Calculated properties

With rev-vdW-DF2, we obtain for the 2D heterojunction of monolayer SnS2 and polar α-In2Se3-structured monolayer Ga2Se3 (1x1 on 1x1, misfit strain in the polar layer, difference between its polarization states, P toward SnS2 minus P away) (remark: not checked against measurements; rough, as the gap is nearly or fully closed) a change in the electrostatic potential step ΔV (vacuum above minus vacuum below) of 1.674 V.